Calculated properties

r2SCAN predicts that Sc3Pd4In4 (Immm) has an unscreened free-carrier plasma energy ħω_p of 3.57 eV, a lowest of the three principal unscreened plasma energies of 2.73 eV, a lowest-energy plasmon of 11.48 eV, a Q_LSP (−ε′/ε″) at 633 nm of 0.44, a solar absorptivity of the opaque material of 37 % and a VLT (10 nm film) of 32 %.

r2SCAN predicts that V5Al2 (C2/m) has a bulk modulus of 133 GPa.

r2SCAN+rVV10 predicts that KAl2(PO4)2F·4H2O (Pba2) has a mean net atomic charge of K from Bader analysis of 0.89 e, a mean net atomic charge of Al from Bader analysis of 2.62 e, a mean net atomic charge of H from Bader analysis of 0.65 e, a mean net atomic charge of P from Bader analysis of 3.90 e, a mean net atomic charge of O from Bader analysis of -1.52 e and a mean net atomic charge of F from Bader analysis of -0.91 e.

r2SCAN+U shifted to the HSE06 gap gives tetragonal WLi₂F₆ (P4₂/mnm, no. 136) a computed excess of the optical onset over the energy gap of 3.89 eV, a photon energy hν at the 10 per micron onset of direct absorption of 6.02 eV, a direct absorption coefficient at 589 nm of 0.00 per μm and a photovoltaic efficiency limit of a 0.5 μm film from direct optical transitions of 1.2 %.

r2SCAN+rVV10 gives Ba2GePo2S2 (P21/m) a computed direct gap Eg,dir with spin-orbit coupling included of 0.34 eV.

r2SCAN+rVV10 shifted to the HSE06 gap gives rhombohedral UNaSb₂S₆ (R3, no. 146) an index of refraction at 589 nm for light polarized perpendicular to the c-axis of 3.41 and a RI at 589 nm (along c) of 3.22.

r2SCAN shifted to the HSE06 gap gives cubic Li₄BH₁₀N₃ (I2₁3, no. 199) a long-wavelength limit of the optical refractive index n∞ of 1.58, a high-frequency dielectric constant ε∞ of 2.49, an index of refraction n for 589 nm light of 1.59, a reciprocal dispersive power of 47, a photon energy hν at the 1 per micron onset of direct absorption of 5.47 eV and a computed excess of the optical onset over the energy gap of 0.24 eV.

r2SCAN predicts that hexagonal Zn₃Cu₂Gd (P6/mmm, no. 191) has a reflectance dip wavelength of 410 nm and a R_min at the reflectivity dip of 33 %.